amorphous InGaZnO4 (cooled at 270 K/ps), In atom (bonded to 6 O; 3.67 Å from the defect) at an O vacancy (charge +2; the missing O was bonded to 1 In, 1 Ga and 2 Zn; nearest metals In at 2.4 Å, Zn at 2.4 Å, Ga at 2.6 Å, Zn at 3.0 Å and Zn at 3.2 Å) / r2SCAN meta-GGA (remark: such values missed their lab check, which had only other elements; a learned potential made the glass) / ¹¹⁵In nuclear quadrupole coupling constant (C_Q): 97 MHz / quadrupole asymmetry parameter η: 0.06
amorphous In-Ga-Zn oxide (In:Ga:Zn = 4:2:3), In atom (neighbours O at 2.06, 2.09, 2.25 and 2.49 Å; H at 1.82 Å; nearest metal Zn at 3.28 Å; 1.82 Å from the defect) at interstitial H (charge -1; as H on metal; nearest metals In at 1.8 Å, In at 2.0 Å, Ga at 2.8 Å, Zn at 3.3 Å and Zn at 3.4 Å) / LAK on r²SCAN geometries (remark: such values missed their lab check, which had only other elements; a learned potential made the glass; usually not the lowest form at this charge; includes a lasting rearrangement of the glass) / ¹¹⁵In nuclear quadrupole coupling constant (C_Q): 326 MHz / quadrupole asymmetry parameter η: 0.65
amorphous In-Zn oxide (In:Zn = 1:1), In atom (bonded to 5 O; to 6 O without the defect; 3.31 Å from the defect) at interstitial H (charge +1; as a hydroxyl; nearest metals In at 2.6 Å, Zn at 2.6 Å, In at 2.7 Å, In at 2.9 Å and In at 3.0 Å) / HSE06 on r²SCAN geometries (remark: such values missed their lab check, which had only other elements; a learned potential made the glass; includes a lasting rearrangement of the glass) / ¹¹⁵In nuclear quadrupole coupling constant (C_Q): -161 MHz
a-In2O3, In atom (bonded to 5 O; 3.64 Å from the defect) at an O vacancy (charge +2; the missing O was bonded to 3 In; nearest metals In at 2.2 Å, In at 2.4 Å, In at 2.6 Å, In at 3.2 Å and In at 3.6 Å) / HSE06 on r²SCAN geometries (remark: such values missed their lab check, which had only other elements; a learned potential made the glass) / ¹¹⁵In nuclear quadrupole coupling constant (C_Q): -245 MHz
non-crystalline In–Ga–Zn oxide with [In]:[Ga]:[Zn] = 1:2:1, In atom (bonded to 5 O and 1 H; to 5 O without the defect; 1.97 Å from the defect) at an O vacancy holding one H (charge -1; as H on metal; the missing O was bonded to 1 In, 2 Ga and 1 Zn; nearest metals Zn at 1.8 Å, In at 2.2 Å, Ga at 2.4 Å, Ga at 3.1 Å and Zn at 3.4 Å) / r2SCAN meta-GGA (remark: such values missed their lab check, which had only other elements; a learned potential made the glass; it may ionize in a larger cell; metals trap two of the electrons, and in HSE06 such forms are almost never as stable as charge +1) / ¹¹⁵In nuclear quadrupole coupling constant (C_Q): 207 MHz / quadrupole asymmetry parameter η: 0.60
amorphous indium-zinc oxide (5:1 In:Zn), In atom (bonded to 6 O at 2.09 to 2.37 Å), quenched sample no. 2, free of defects / r²SCAN with semicore states (remark: such values missed their lab check, which had only other elements; a learned potential made the glass) / ¹¹⁵In nuclear quadrupole coupling constant (C_Q): -237 MHz
amorphous In-Ga-Zn oxide (In:Ga:Zn = 3:1:1), In atom (neighbours O at 2.06, 2.08, 2.14, 2.18 and 2.28 Å; nearest metal In at 3.22 Å; 2.65 Å from the defect) at interstitial H (charge +1; as a hydroxyl; nearest metals Ga at 2.5 Å, Zn at 2.6 Å, In at 2.7 Å, In at 2.9 Å and In at 3.1 Å) / HSE06 on r²SCAN geometries (remark: such values missed their lab check, which had only other elements; a learned potential made the glass) / ¹¹⁵In nuclear quadrupole coupling constant (C_Q): -301 MHz / quadrupole asymmetry parameter η: 0.41
amorphous indium-gallium oxide (3:1 In:Ga), In atom (bonded to 6 O at 2.08 to 2.37 Å) (the higher in coupling of 2 such), quenched sample no. 3, free of defects / HSE06 on r²SCAN geometries (remark: such values missed their lab check, which had only other elements; a learned potential made the glass; the sign means little, as η is near 1) / ¹¹⁵In nuclear quadrupole coupling constant (C_Q): 231 MHz